Computed values

t-zirconium oxide(1 0 0) slab, 3.6 Å film by DFT-PBEsol → computed E_g 3.5 eV [measured: bulk ZrO2 (tetragonal, P42/nmc): band gap 5.8 eV]
ZnCd3O4 (P-43m), V_Cd^0 defect, 32-atom cell, from the pure elements by DFT (r2SCAN) → E_f 5.4 eV
Ti5AlI2 (I4/mmm) by PBE+D3(BJ) → density of states within about 0.2 eV of the Fermi energy 1.014 states/eV per atom
CuNi3 (Pm-3m), (111) surface, 8.1 Å film by DFT-PBE → electron work function 5.0 eV
Cr4GaAlC2 (P-6m2) by WC → density of states within about 0.4 eV of the Fermi energy 0.912 states/eV per atom
2H-WSSe (P63mc), freestanding sheet, 2 layers by r2SCAN+rVV10 (remark: doubtful) → ionisation energy 4.5 eV
In2Ga2AsSb3 (Amm2) by MACE-MPA-0 (machine-learned potential) → bulk modulus B 45 GPa
Al2O3 (aluminium oxide) (R-3), (11-20) surface, 7.2 Å film by r2SCAN+D4 → ionisation energy 7.6 eV
Ga2AlN2As (P3m1) by rSCAN → density of states within about 0.4 eV of the Fermi energy 0.124 states/eV per atom
TiNbMoSi6 (P2), Mo_Ti^0 defect, 36-atom cell, from the pure elements by DFT-PBEsol → E_f 0.4 eV
MgSiN2 (magnesium silicon nitride) (R-3m), Au_Mg defect, 1 in 7 by SevenNet-l3i5 (machine-learned potential) → substitution energy 5.9 eV
Li3Cd (Fm-3m) by DFT (LDA) → density of states within about 0.2 eV of the Fermi energy 0.422 states/eV per atom, average v_F 8.016 10⁵ m/s
γ′-Ni3Ga(1 1 1) slab, 8.1 Å film by DFT-PBE → total magnetic moment per atom 0.2 μB/atom
TeSe(1 0 0) slab (C2), 22.3 Å film by DFT-PBE → ionisation energy 5.2 eV
ZrCuSi2 (P4/nmm), (100) surface, 5.5 Å film by DFT-PBEsol → surface energy γ 2.1 J m-2
CsK3Ag4O4 (Imm2) by DFT (LDA) (remark: doubtful) → orientationally averaged effective hole mass (harmonic average) 2.127 m_0